Calculated properties

- hydroxylated anatase TiO2(001) surface (4.7 terminal OH/nm²), intact adsorbed BuOH, coverage = 0.78/nm2: r2SCAN on r2SCAN+rVV10 geometries (remark: the real surface's full reconstruction is left out) shift of the vacuum level by the adsorbate (relative to the adsorbate-free surface) -0.63 eV
- amorphous Si3N4 with 4.3 F and 4.3 NH per nm², intact adsorbed AlMe2Cl, coverage 0.86 per nm²: r2SCAN on r2SCAN+rVV10 geometries (remark: one small patch, and a learned potential made the glass; the surface is metastable, as it has a lower form) shift of the vacuum level by the adsorbate (relative to the adsorbate-free surface) 0.95 eV
- hydroxylated α-cristobalite SiO2(101) (single silanols, 4.9 OH/nm²), adsorbed product of the step O-H* + SbCl3 → O-SbCl2* + HCl, coverage = 0.61/nm2: r2SCAN on r2SCAN+rVV10 geometries (remark: the product may have lower forms) shift of the vacuum level by the adsorbate (relative to the adsorbate-free surface) 0.11 eV
- AlN(10-10) with 1 ML of NH2 on Al and 1 ML of H on N (1 ML = one per top-layer atom of that element), intact adsorbed ZrCl4, coverage = 1.08/nm2: r2SCAN on r2SCAN+rVV10 geometries shift of the vacuum level by the adsorbate (relative to the adsorbate-free surface) 2.16 eV